Compound  Space group  Method  Lowest optical phonon at the zone centre (negative if imaginary) [cm⁻¹]
Hf2YKO6  P4/mmm, No. 123  SevenNet-0 (machine-learned potential)  -148.4